Calculated properties

Formula	Space group	Case	Method	Remark	Result
low-density a-InGaZnO4 containing one V_O, ρ = 5.53 g cm⁻³	-	168-atom cell, configuration 7	r2SCAN + transition-state theory	a learned potential made the glass; not checked against measurements	base-10 logarithm of the defect diffusivity in cm²/s at 100 °C in the +2 charge state -23.1; base-10 logarithm of the defect diffusivity in cm²/s at 200 °C in the +2 charge state -18.5; base-10 logarithm of the defect diffusivity in cm²/s at 300 °C in the +2 charge state -15.5; base-10 logarithm of the defect diffusivity in cm²/s at 400 °C in the +2 charge state -13.4
bixbyite In2O3	Ia-3	Pd on In's site, S6-symmetric In site, charge +1	DFT-PBEsol	-	Pd–O interatomic distance (6 closest O neighbours) 2.03 angstrom; spring constant along the Pd–O axis for each of the 6 nearest O atoms 7.8 eV/Å²
HCHO_ads on ruthenium (10-11)	-	-	detailed balance with unit sticking on r2SCAN+rVV10//rev-vdW-DF2	the same calculation in rev-vdW-DF2 missed its lab check on binding energies	base-10 logarithm of the desorption rate constant in s⁻¹ at 200 °C -6.1; base-10 logarithm of the desorption rate constant in s⁻¹ at 300 °C -2.0; base-10 logarithm of the desorption rate constant in s⁻¹ at 400 °C 0.9
gas-phase reaction Zr(GeH3)(NMe2)3 → Zr(NMe2)3 + GeH3	-	-	r2SCAN-D4//PBE0-D3(BJ)	not checked against measurements	bond dissociation enthalpy at 298 K 269.1 kJ mol⁻¹